Hf2VNi9 [P4/mmm, no. 123] by r2SCAN + SOC -> magnetocrystalline anisotropy K -0.19 MJ/m³, magnetocrystalline anisotropy energy -0.17 meV per magnetic atom
Ni2Pd6Au [C2/m] by r2SCAN meta-GGA -> average atomic basin volume of nickel from Bader analysis 10.9 Å^3, average atomic basin volume of palladium from Bader analysis 15.2 Å^3, average atomic basin volume of gold from Bader analysis 17.3 Å^3
RbZn2(BO3)Cl2 [R32, no. 155], temperature: 300 K by r2SCAN meta-GGA -> single-grain lattice thermal conductivity κl (a axis, 100 nm grain) 1.4 W/(m K), intragrain lattice thermal conductivity along b for a grain size of 100 nm 1.4 W/(m K), lattice thermal conductivity κL of an individual 100 nm crystallite along the c axis 0.69 W/(m K)
LaZnFeTiO6 [Pc, no. 7] by r2SCAN + SOC -> magnetocrystalline anisotropy K 0.060 MJ/m³, magnetocrystalline anisotropy energy 0.045 meV per magnetic atom
WNiP2 [P63/mmc, no. 194], electron carriers by HSE06 + SOC -> Seebeck coefficient α for a doping density of 1e+18/cm³ at room temperature -2 μV K⁻¹, Seebeck coefficient α for a doping density of 1e+19/cm³ at room temperature -2 μV K⁻¹, Seebeck coefficient α for a doping density of 1e+20/cm³ at room temperature -2 μV K⁻¹, Seebeck coefficient α for a doping density of 1e+21/cm³ at room temperature -2 μV K⁻¹
Y3Fe5O12 [Ia-3d] by r2SCAN meta-GGA -> magnon energy bandwidth 125 meV
SrYMnS4 [P-1, no. 2] by r2SCAN meta-GGA -> effective mass of conduction electrons along a direction inclined 12° to the reciprocal lattice vector a* 2.6 m_e, me* at 21° from b 8.9 m_e, me* at 15° from [011] 35 m_e
Ca2Ir2In [C2/c, no. 15] by r2SCAN meta-GGA -> size of the Ir NMR quadrupolar coupling CQ 317 MHz, Ir NQR frequency ν_NQR (highest line) 165 MHz
Ca3AuGa2 [Cmmm, no. 65], Au-197 Mossbauer data by r2SCAN meta-GGA -> gold quadrupole splitting Δ 0.31 mm/s, principal EFG component Vzz at the Au site 2.86 ×10²¹ V/m², Au quadrupolar asymmetry parameter ηQ 0.45
Rh2Pt9Cu [P4/mmm] by r2SCAN + SOC -> magnetocrystalline anisotropy K -0.032 MJ/m³, magnetocrystalline anisotropy energy -0.018 meV per magnetic atom
KC6O3NH2Cl2 [P-1, no. 2] by r2SCAN + SOC -> undoped σ/τ along the least conducting axis at 900 K 8.9e-05 ×10¹⁸ per Ω m s
WMoCo6 [Pmm2, no. 25] by r2SCAN + SOC -> W orbital moment for magnetization along the c axis 0.014 Bohr magnetons, m_orb(W) for M ∥ b 0.001 Bohr magnetons
CaIrSn [Pnma, no. 62] by r2SCAN meta-GGA -> size of the Ir NMR quadrupolar coupling CQ 324 MHz, Ir NQR frequency ν_NQR (highest line) 163 MHz
CuIrSiS4 [Imma, no. 74] by r2SCAN meta-GGA -> principal EFG component Vzz at the Ir site -8.53 ×10²¹ V/m², Ir quadrupolar asymmetry parameter ηQ 0.52, size of the Ir NMR quadrupolar coupling CQ 168 MHz, Ir NQR frequency ν_NQR (highest line) 87.9 MHz
Mn2Pd4GaSn [R-3m] by r2SCAN + SOC -> Mn orbital moment for magnetization along the c axis 0.014 Bohr magnetons, orbital moment μL of Mn for spins parallel to the a axis 0.015 Bohr magnetons
film of BaSrTi2O6(110) [perovskite (100)] on AlGaAs2(001) [zincblende (100)] by r2SCAN+rVV10 -> separation work 1.78 J m⁻², interface dipole Δ -0.52 eV